Task: estimate the GGA-PBE result for hexagonal C2SiTi in P63mc.
Answer: formation energy -0.12 eV per atom

Q: What does MACE-MPA-0 (machine-learned potential) give for hexagonal C4SiTa6Ti in P-6m2?
A: The formation energy is -0.52 eV per atom.

Q: What does GGA-PBE give for a two-dimensional structure of CoMnSeTe (remark: doubtful)?
A: The formation energy is -0.23 eV per atom.

Q: What does GGA-PBE give for rhombohedral MgZnHf2O6 (magnesium zinc hafnium oxide) in R3 (remark: doubtful: it includes the strain energy of another functional's geometry)?
A: The formation energy is -2.81 eV per atom.

Task: estimate the GGA-PBE result for tetragonal BaCaSn2O6 (barium calcium tin oxide) in P4/mmm.
Answer: formation energy -2.12 eV per atom

Q: What does PET-OMAD-S (machine-learned potential) give for rhombohedral TaNbSi2 (tantalum niobium silicide) in R-3m?
A: The formation energy is -0.21 eV per atom.

Task: estimate the r²SCAN result for monoclinic GaSn2 intermetallic in P2 (remark: doubtful: it includes the strain energy of another functional's geometry).
Answer: formation energy 0.15 eV per atom

Q: What does LAK give for tetragonal Sr2HfRuO6 (strontium hafnium ruthenium oxide) in P4/mbm (remark: doubtful: it includes the strain energy of another functional's geometry)?
A: The formation energy is -2.89 eV per atom.

Q: What does PET-OMat-S (machine-learned potential) give for orthorhombic Sc2AlN3 (scandium aluminum nitride) in Imm2?
A: The formation energy is -1.52 eV per atom.

Task: estimate the PBE+U result for trigonal Na3LiMn2O6 (sodium lithium manganese oxide) in P-31m.
Answer: formation energy -1.96 eV per atom

Q: What does optB88-vdW give for trigonal Sc3InGa2N6 (scandium indium gallium nitride) in P3m1 (remark: doubtful: it includes the strain energy of another functional's geometry)?
A: The formation energy is -1.28 eV per atom.

Task: estimate the MACE-MPA-0 (machine-learned potential) result for hexagonal PbCdS2 (lead cadmium sulfide) in P-6m2 (remark: doubtful: it includes the strain energy of another functional's geometry).
Answer: formation energy -0.35 eV per atom

Task: estimate the GGA-PBEsol result for tetragonal KNaTa2O6 (potassium sodium tantalum oxide) in P4/mmm.
Answer: formation energy -2.69 eV per atom

Task: estimate the GGA-PBEsol result for trigonal AlCu2InO4 (aluminum copper indium oxide) in P-3m1.
Answer: formation energy -1.57 eV per atom

Q: What does GGA-PBE give for monoclinic CoGe2Ni3Si2 in Pm?
A: The formation energy is -0.40 eV per atom.

Task: estimate the PBE+D3 result for In2GeSiO7 in Cm (remark: doubtful: it includes the strain energy of another functional's geometry).
Answer: formation energy -1.86 eV per atom

Task: estimate the SCAN result for monoclinic GeN4Si2 in Cc (remark: doubtful: it includes the strain energy of another functional's geometry).
Answer: formation energy -0.86 eV per atom

Task: estimate the GGA-PBE result for orthorhombic LaIn2 intermetallic in Imma (remark: doubtful: it includes the strain energy of another functional's geometry).
Answer: formation energy -0.54 eV per atom

Q: What does MACE-MPA-0 (machine-learned potential) give for rhombohedral GaInO3 (gallium indium oxide) in R-3c?
A: The formation energy is -1.75 eV per atom.

Q: What does PET-OMat-S (machine-learned potential) give for cubic silver chloride (AgCl) in F-43m?
A: The formation energy is -0.59 eV per atom.
When AgCl (Fm-3m) is measured, the formation enthalpy is -127 kJ/mol, or -0.6581 eV/atom (298.15 K).

Q: What does GGA-PBEsol give for monoclinic CoGe2Ni2PtSi2 in Pm?
A: The formation energy is -0.49 eV per atom.

Task: estimate the PBE+U result for Mg2VFeO5 in C2.
Answer: formation energy -2.39 eV per atom

Q: What does GGA-PBEsol give for Ti6CN5 in C2/m?
A: The formation energy is -1.80 eV per atom.

Q: What does PW91 give for tetragonal GST124 (GeSb2Te4) in I-4m2?
A: The formation energy is 0.01 eV per atom.
As measured, GeSb2Te4 (phase not stated) has a formation enthalpy of -0.136 eV/atom.